{"compound": "RuNiSrSiGe", "space_group": "C2221", "method": "vdW-DF-cx", "remark": "doubtful: it includes the strain energy of another functional's geometry", "formation energy from the elements [eV atom⁻¹]": -0.6}
{"compound": "NiRhIrZr", "space_group": "Pmmm", "method": "r2SCAN+rVV10", "formation energy from the elements [eV atom⁻¹]": -0.7}
{"compound": "WMoRuPt", "space_group": "Pmmm", "method": "HSE06", "remark": "doubtful: it includes the strain energy of another functional's geometry", "formation energy from the elements [eV atom⁻¹]": -0.2}
{"compound": "Zn4LuCa", "space_group": "F-43m", "method": "TPSS", "remark": "doubtful: it includes the strain energy of another functional's geometry", "formation energy from the elements [eV atom⁻¹]": -0.3}